First-principles data

crystal	symmetry	system	theory	remark	isotropic component of the ¹⁷⁷Hf hyperfine tensor [MHz]	¹⁷⁷Hf anisotropic hyperfine parameter b (A∥ = a + 2b) [MHz]
polar orthorhombic HfO2	Pca21, No. 29	defect pair of a N dopant on an O site and a Sc dopant on a Hf site, charge +3, spin 1/2, on the O site with 3 Hf at a mean 2.10 Å, about C1 symmetry, nucleus: Hf with 7 O at 2.08 to 2.30 Å, 3.05 Å from the atom with the most spin	PBEsol on HSE06 geometries	the electron may be partly the host's own; the isotropic part lacks core polarization	30.1	3.85
HfSiO4	I41/amd	Ti on Hf's site next to a vacancy of O, charge +1, spin 1/2, about Cs symmetry, nucleus: Hf with 8 O at 2.11 to 2.27 Å, 3.62 Å from the atom with the most spin	r2SCAN on HSE06 geometries	hardly checked against measurements for such a metal; the isotropic part lacks core polarization	9.79	0.41